Simulation summary

tetragonal CsRbGa2O4 (I-4, tetragonal)
functional: PBEsol
elastic constant C33: 71.66 GPa
elastic constant C44: 30.68 GPa
Poisson's ratio (Hill average): 0.329
longitudinal speed of sound in a polycrystal: 4.494 km/s
transverse speed of sound in a polycrystal: 2.271 km/s
elastic Debye temperature: 295.9 K

RhCu2 (Fd-3m)
functional: AM05
density of states within about 0.2 eV of the Fermi level: 1.133 states/eV per atom
spin polarisation near the Fermi level: -44.70 %
largest spin moment on one atom: 0.451 μB

orthorhombic MgSO4 (Pmn21, orthorhombic)
functional: r2SCANh
remark: doubtful: it includes the strain energy of another functional's geometry
energy relative to the Cmcm structure: 29.81 meV/atom

orthorhombic Ag2Au (Cmcm, orthorhombic)
functional: optB88-vdW
density of states within about 0.2 eV of the Fermi level: 0.282 states/eV per atom

sphalerite ZnSe
functional: PBEsol+D3(BJ)
calculated band gap: 1.38 eV
observed: band gap = 2.7 eV (zincblende, 298 K)

tetragonal Pt4NiHg (P4/mmm, tetragonal)
functional: PBEsol
volume: 15.0 Å³/atom

tetragonal MnPb2 (I4/mcm, tetragonal), +3% shear strain between [110] and [001]
functional: PBEsol
lowest optical phonon at the zone centre (negative if imaginary): 51.95 cm⁻¹

tetragonal K2AuH5 (I4mm, tetragonal)
functional: PBEsol
elastic constant C13: 9.95 GPa
elastic constant C33: 24.14 GPa
elastic constant C44: 8.65 GPa
Poisson's ratio (Hill average): 0.267
longitudinal speed of sound in a polycrystal: 2.713 km/s
transverse speed of sound in a polycrystal: 1.530 km/s

trigonal Nb2Ru (P-3m1, trigonal)
functional: HSE12s
calculated band gap: 0.00 eV

orthorhombic HgZnTe2 (Pmc21, orthorhombic)
functional: PET-OMat-S (machine-learned potential)
volume: 33.0 Å³/atom

orthorhombic RhPtZnCd (Pmmm, orthorhombic)
functional: HSE06
calculated band gap: 0.00 eV

omega-Zr
functional: HSE06
calculated band gap: 0.00 eV
observed: band gap = 0 eV (ω, a metal, no gap)

trigonal CdZn3Se2Te2 (P3m1, trigonal)
functional: r²SCAN
formation energy: -0.63 eV/atom

orthorhombic KCuTe (Cmcm, orthorhombic)
functional: r²SCAN
remark: without LO-TO splitting
highest zone-center phonon: 280 cm-1

hexagonal TiLi2 (P6/mmm, hexagonal), on the lattice of TiAg2
functional: rSCAN
density of states within about 0.2 eV of the Fermi level: 0.801 states/eV per atom
mean Fermi velocity: 2.944 10⁵ m/s

monoclinic Pd2P4SO11 (P2, monoclinic)
functional: MACE-MPA-0 (machine-learned potential)
remark: doubtful: the cell and its end members may not have kept one structure
energy of mixing from PdP2O6 and PdP2S6 in the Pmna structure: 48.24 meV/atom

cubic TiRhCuAl (F-43m, cubic)
functional: LDA
calculated band gap: 0.00 eV

L10 CoPt (P4/mmm, tetragonal)
functional: PBEsol+DMFT
largest lasting moment of a d shell in the paramagnet: 1.407 μB
largest instantaneous moment of a d shell: 1.851 μB
mass enhancement of the quasiparticles: 3.279

trigonal Mg3SnS2Te2 (P3m1, trigonal), at 6 GPa
functional: LC-ωPBE+SOC
volume: 26.0 Å³/atom

tetragonal Cu2ZnI4 (I-42m, tetragonal)
functional: PET-MAD-S 1.6 (machine-learned potential)
formation energy: -0.55 eV/atom

tetragonal Ca5Sb2OTe (P4/mmm, tetragonal)
functional: PBEsol
elastic Debye temperature: 301.9 K

Nb4ZnSiC2 (P-6m2), on the lattice of Nb4ZnAlC2
functional: PBEsol
density of states within about 0.2 eV of the Fermi level: 0.520 states/eV per atom

trigonal SrBeSbH (P3m1, trigonal), +3% uniaxial strain along [0001], other dimensions held
functional: HSE06
calculated band gap: 1.92 eV

tetragonal Hf3ZrC4 (P4/mmm, tetragonal)
functional: PET-MAD-S 1.6 (machine-learned potential)
volume: 12.7 Å³/atom